Calculated properties

Si: the Si(001) surface with 2 B, 1 P and 2 H added, and 2 Si removed, structure 1fcf0a by PBEsol => relative energy (starting structure = 0) -3.02 eV